Simulation summary

At the DFT (r2SCAN) level, Sc2Ru5AlSi2 (P4/mbm, tetragonal) shows a heat of formation of -0.75 eV/atom.